{"compound": "Cd1 Mg1 S2 Se1 Zn1", "space_group": "C2, monoclinic", "method": "PBEsol", "mean electronic relative permittivity": 5.785, "long-wavelength refractive index (mean over directions)": 2.405}
{"compound": "Tl2HfBr6", "space_group": "C2/m", "method": "PBEsol", "mean electronic relative permittivity": 4.705, "long-wavelength refractive index (mean over directions)": 2.169}
{"compound": "As1 O5 Ta1", "space_group": "P4/n, tetragonal", "method": "r2SCAN", "mean electronic relative permittivity": 4.017, "long-wavelength refractive index (mean over directions)": 2.004}
{"compound": "Cs2 F1 Nb1 O3", "space_group": "I4mm, tetragonal", "method": "r2SCAN+D3(BJ)-ATM", "mean electronic relative permittivity": 3.758, "long-wavelength refractive index (mean over directions)": 1.939, "birefringence (extraordinary less ordinary index)": -0.268}